1. Th4N2Bi2SO (C222): HSE06 a-axis length 5.930 Å, b 13.22 Å, length of lattice vector c 5.932 Å, density 10.15 g cm⁻³, mean NN distance 2.618 Å, min. N–1NN distance 2.460 Å
2. wadsleyite (Mg2SiO4) (Imma), +2.4% biaxial strain in the (001) plane: PBEsol (remark: doubtful) m_h* (harmonic average over directions) 2.208 mₑ
3. tetragonal Ti2MoSi2 (P4/mbm, no. 127): TPSS (remark: doubtful: it includes the strain energy of another functional's geometry) formation energy from the elements -0.77 eV per atom
4. monoclinic C2H6Hg (P21/c, no. 14), pressure: 1 GPa: r²SCAN+rVV10 V/N 9.6 A^3/atom
5. trigonal Al6Se5S (P3m1, no. 156), pressure: 1 GPa: r²SCAN+D3(BJ) m_h* (harmonic average over directions) 0.468 mₑ
6. triclinic C18H18Br2N2O2 (P-1, no. 2), pressure: 2 GPa: mTASK calculated minimum direct band gap 4.363 eV
7. orthorhombic ordered Sc0.2In0.6Al0.2N (Imm2, no. 44), ε_biax = +2% in the (001) plane: HSE06 V/N 14.2 A^3/atom
8. tetragonal ordered In0.25Sc0.25Al0.5N (I-4m2, no. 119): MACE-MPA-0 (machine-learned potential) formation energy from the elements -0.91 eV per atom
9. V2MoO8 (Cmm2), +0.75% uniaxial strain along [100]: DD-r²SCANH calculated minimum direct band gap 2.726 eV
10. monoclinic PdSeBr (C2/m, no. 12): evGW0@r²SCAN calculated band-gap energy 1.78 eV
11. SrAg2AuGa4 (I4/mmm), +1.2% uniaxial strain along [001]: r²SCAN (remark: doubtful) strain-induced change in total energy 0.097 meV per atom
12. monoclinic MnRhO4 (P21, no. 4): r²SCAN+D3(BJ) (remark: doubtful) net spin moment 0.33 μB/atom